Simulation summary

Formula  System  Theory  Remark  Result
the gas-phase oxidative addition MoCp2 + SiH2Cl2 → MoH(SiHCl2)Cp2  -  transition-state theory with Eckart tunneling on r²SCAN-D4//ωB97X-D3(BJ)  the same calculation in ωB97M-V missed its lab check on rates; needs a change of spin, so may be far slower; may be far slower at low pressure  log10 of the high-pressure-limit rate constant (cm³ molecule⁻¹ s⁻¹) for the triplet pathway at 100 °C -14.9; log10 of the high-pressure-limit rate constant (cm³ molecule⁻¹ s⁻¹) for the triplet pathway at 200 °C -14.9; log10 of the high-pressure-limit rate constant (cm³ molecule⁻¹ s⁻¹) for the triplet pathway at 300 °C -14.9; log10 of the high-pressure-limit rate constant (cm³ molecule⁻¹ s⁻¹) for the triplet pathway at 400 °C -14.9
intermediate in the aqueous cleavage of the Si-Si bond of Si(OH)3-SiH3 (a cluster model of silicon) by HF2⁻  1 further explicit water, etchant at 1 mol/L, associative path; at this point: adduct  ωB97M-V/SMD//B3LYP-D4  -  Si-Si WBO (bond to leaving group) 0.87; q_IAO(central Si) 1.57 e; IAO charge on the leaving Si 0.26 e; Wiberg bond index of the newly formed Si–F bond 0.45
isolated neutral Ca–W atom pair  zero of energy at infinitely separated atoms, lowest electronic state obtained  scalar-relativistic r²SCAN  not checked against measurements; lacks spin-orbit coupling, which matters here  interaction energy at a separation of 1 Å 139.8 eV; interaction energy at a separation of 1.1 Å 89.03 eV; interaction energy at a separation of 1.2 Å 57.79 eV; interaction energy at a separation of 1.3 Å 37.39 eV; interaction energy at a separation of 1.4 Å 23.70 eV; interaction energy at a separation of 1.5 Å 14.76 eV
aqueous GeH(GeH3)(OH)–H + F⁻ reaction (Ge–H scission, cluster model of germanium)  3 extra explicit H2O, [etchant] = 1 M, associative pathway  ωB97M-V/SMD//B3LYP-D4  this method missed its lab check  electronic complexation energy (reactant complex minus separated reactants) -38.4 kJ mol⁻¹; electronic energy of the first transition state (Ge-F bond formation) relative to the separated reactants 37.3 kJ mol⁻¹; Eel(INT1, adduct) − Eel(separated reactants) -3.7 kJ mol⁻¹; INT2 electronic energy relative to infinitely separated reactants (bond broken, new substituent on the central atom) 82.6 kJ mol⁻¹; electronic energy of the third saddle point (H transfer) relative to the separated-reactant limit 89.4 kJ mol⁻¹; product complex (PC) electronic energy relative to infinitely separated reactants -19.7 kJ mol⁻¹
gaseous Bi(NH2)  name: amidobismuth  ωB97M-V without VV10//ωB97X-D3(BJ)  -  permanent dipole moment 1.09 D
transformation of Sb(OH)2(OSb(OH)2) into Sb(OH)2(OOH) and Sb(OH)3 by reaction with H2O2 under aqueous conditions  1 mol dm⁻³ in pure water, undissociated forms, no explicit solvent  ωB97M-V/C-PCM//B3LYP-D4  checked against only a few measurements  free energy of reaction ΔGr (T = 25 °C) 13.8 kJ mol⁻¹
(101) surface of α-cristobalite SiO2 with a single-silanol density of 4.9 nm⁻²  Hf atom (in HfI3; bonded to 3 I, and to 2 O of the surface) of the adsorbed product of the step O-H* + HfI4 → O-HfI3* + HI, adsorption density 0.61 nm⁻²  PBEsol ΔSCF on r²SCAN+rVV10 geometries  its lab check passed, but had no case like this; its calibration, in a metal, may not carry over; the product may have lower forms; less sure for a transition metal in a compound  Hf 4f7/2 core-electron binding energy (CEBE) from the adsorbate-free substrate's vacuum level on a scale anchored to one measured line 22.47 eV
TiN(111), with a full layer of NH in the places of the next N  reaction N-H* + MoO2Cl2 → N-MoO2Cl* + HCl (first ligand exchange), 0.93 nm² cell  transition-state theory on RPBE//r²SCAN+rVV10  r2SCAN+rVV10 missed its lab check on barriers; a lower path may exist; other bonds change too; the path was followed in a higher electronic state  log10 r (r in s⁻¹ per free site), from the gas phase at 1 Torr and 200 °C -13.6; log10 r (r in s⁻¹ per free site), from the gas phase at 1 Torr and 300 °C -11.2; log10 r (r in s⁻¹ per free site), from the gas phase at 1 Torr and 400 °C -9.4; log10 of the rate constant in s⁻¹ from the adsorbed state at 100 °C -8.8; log10 of the rate constant in s⁻¹ from the adsorbed state at 200 °C -4.6; log10 of the rate constant in s⁻¹ from the adsorbed state at 300 °C -1.8
clean Si(100)-p(2×2) buckled-dimer surface after addition of 1.7 HF per nm²  recoil ejection of F from the surface, one trajectory with 6.825 eV imparted along the outward normal to the topmost atom, F, held to the surface by 1 F-Si bond, 1.18 nm² surface cell at 0 K  r²SCAN molecular dynamics  -  elevation of F relative to its starting height at an elapsed time of 6.76 fs 0.53 angstrom; elevation of F relative to its starting height at an elapsed time of 14.83 fs 1.06 angstrom; elevation of F relative to its starting height at an elapsed time of 23.83 fs 1.54 angstrom; elevation of F relative to its starting height at an elapsed time of 35.83 fs 2.04 angstrom; elevation of F relative to its starting height at an elapsed time of 49.33 fs 2.51 angstrom
CoH(CO)⁻(g) → Co(CO)(g) + H⁻(g)  -  ωB97M-V//ωB97X-D3(BJ)  not checked against measurements; the double hybrid and the other functionals disagree; spin-contaminated  E_diss at 0 K 3.30 eV
amorphous InGaZnO4 (cooled at 270 K/ps)  O atom (bonded to 3 In and 1 Zn at 2.10 to 2.27 Å), defect-free, quenched sample 1  HSE06 on r²SCAN geometries  such values missed their lab check; a learned potential made the glass  oxygen-17 quadrupolar coupling C_Q -3.46 MHz
wurtzite Ga0.75Sc0.25N doped with 4.17% B on the cation sites  no applied stress, one SQS realization with cell contents Ga34Sc12B2N48  r2SCAN  not checked against measurements  open-circuit longitudinal sound velocity along the c axis 7.34 km/s
an adlayer of C2H5 on Al-terminated Al3Ta(110)  1.4 nm² cell  RPBE//rev-vdW-DF2  not checked against measurements  adsorbate formation energy averaged over the layer, 0.7 nm⁻², with chemical potentials set by CH4(g) and H2(g) 1.50 eV; adsorbate formation energy averaged over the layer, 2.2 nm⁻², with chemical potentials set by CH4(g) and H2(g) 1.58 eV; adsorbate formation energy averaged over the layer, 2.9 nm⁻², with chemical potentials set by CH4(g) and H2(g) 1.61 eV; adsorbate formation energy averaged over the layer, 4.3 nm⁻², with chemical potentials set by CH4(g) and H2(g) 1.66 eV; adsorbate formation energy averaged over the layer, 5.0 nm⁻², with chemical potentials set by CH4(g) and H2(g) 1.78 eV; adsorbate formation energy averaged over the layer, 5.7 nm⁻², with chemical potentials set by CH4(g) and H2(g) 1.91 eV
an isolated pair of neutral P and Cd atoms  lowest electronic state found  scalar-relativistic r²SCAN  -  energy of the second-lowest electron configuration found relative to the lowest at r = 0.3 Å 0.96 eV; energy of the second-lowest electron configuration found relative to the lowest at r = 0.9 Å 0.57 eV; energy of the second-lowest electron configuration found relative to the lowest at r = 1 Å 0.13 eV; energy of the second-lowest electron configuration found relative to the lowest at r = 1.1 Å 0.56 eV; energy of the second-lowest electron configuration found relative to the lowest at r = 1.2 Å 0.86 eV; energy of the second-lowest electron configuration found relative to the lowest at r = 1.8 Å 0.94 eV
the aqueous conversion of [Cu(C3H2O4)(H2O)3] (square pyramidal, doublet, ligand bound by 2 carboxyl O) to [Cu(C3H2O4)(H2O)4] (octahedral, doublet, ligand bound by 2 carboxyl O)  balanced by liquid water; ligand, in any protonation state: malonate  ωB97M-V/SMD//B3LYP-D4 with no outer waters  not checked against measurements  ΔG°(25 °C) 2.9 kJ mol⁻¹
gaseous GaMe2(OPh)  name: dimethyl(phenoxo)gallium  ωB97M-V//ωB97X-D3(BJ)  not checked against measurements  IE_v 8.01 eV; adiabatic ionization energy 7.48 eV; adiabatic electron affinity 0.40 eV; negative-ion vertical detachment energy 1.49 eV
H2O* → OH* + H* on the Si-terminated tetragonal WSi2(112) surface  -  harmonic transition-state theory on RPBE//rev-vdW-DF2  -  log10(kf/s⁻¹) at 200 °C 8.5; log10(kf/s⁻¹) at 300 °C 9.1; log10(kf/s⁻¹) at 400 °C 9.5; 300 °C reverse rate constant per site at unit coverages, log10(k/s⁻¹) -4.4; log10 of the reactive uptake coefficient per gas-surface collision at T = 300 °C -5.4
non-crystalline In–Ga–Zn oxide with [In]:[Ga]:[Zn] = 2:1:3  O atom (neighbours Ga at 1.86 Å (which has 3 O), Ga at 1.88 Å (4 O), In at 2.13 Å (5 O), In at 2.49 Å (5 O); 3.24 Å from the defect) at an O vacancy holding one H (charge 0; as H on metal; the missing O was bonded to 1 In and 3 Zn; nearest metals Zn at 1.9 Å, Zn at 2.2 Å, In at 2.2 Å, Zn at 2.4 Å and Zn at 3.2 Å)  LAK on r²SCAN geometries  a learned potential made the glass; it may ionize in a larger cell; this form is never the stable one in HSE06  atomic s spin population ρs in the PAW sphere 0.008 electrons; p-electron spin moment of the atom within its PAW sphere 0.046 electrons
rock salt Al0.67Sc0.33N with Zn on 18.8% of the cation sites and compensating vacancies on 6.25% of the N sites  stress-free, one quasi-random Al23Sc16Zn9N45 cell  LDA  not checked against measurements  lattice constant a 4.225 angstrom
interstitial O in amorphous In-Ga-Zn oxide (In:Ga:Zn = 1:2:1)  at a site where it rests at charge 0 as a peroxide ion, with O bonded to Ga at 1.89 Å, Zn at 2.09 Å, and O bonded to Zn at 2.03 Å, In at 2.16 Å  HSE06  a learned potential made the glass; not checked against measurements, and a related check on crystals missed; one site in one model  (0/2−) thermodynamic transition level above the valence band edge 1.76 eV
Si–N bond cleavage in Si(NH2)3-NHCH3 (a cluster model of SiCN) by HF in aqueous solution  3 extra explicit H2O, [etchant] = 1 M, associative pathway  PBE0-D3(BJ)/SMD//B3LYP-D4  this method missed its lab check  free energy of the pre-reaction complex with respect to the isolated reactants at 25 °C -18.2 kJ mol⁻¹; free energy of the Si–F bond-forming transition state TS1 relative to the isolated reactants at 25 °C 5.8 kJ mol⁻¹; ΔGIM relative to the sum of the isolated reactants (adduct intermediate, T = 25 °C) -54.6 kJ mol⁻¹; ΔG_TS2 relative to the free reactants (Si-N breaking, T = 25 °C) -28.4 kJ mol⁻¹; product-complex free energy at 25 °C, referenced to the free reactants -95.2 kJ mol⁻¹
gas-phase reaction ZnH(NiPr2) → Zn + HNiPr2  -  PBE0-D3(BJ)  -  transition-state imaginary wavenumber (magnitude) 1090 1/cm; transition-state Zn-H bond length (bond being broken) 1.636 angstrom; transition-state Zn-N bond length (bond being broken) 2.050 angstrom; forming N-H bond length in the transition state 1.803 angstrom
gas-phase dissociative electron attachment e⁻ + GaCp → Ga⁻ + Cp  -  B2GP-PLYP-D3(BJ)//ωB97X-D3(BJ)  not checked against measurements; an atom's spin-orbit lowering may be too small  thermodynamic threshold (T = 0 K) 3.56 eV
gas-phase dissociation PhEt → Ph + C2H5  parent molecule: ethylbenzene  CCSD(T)//ωB97X-D3(BJ)  not checked against measurements  0 K bond dissociation energy 4.35 eV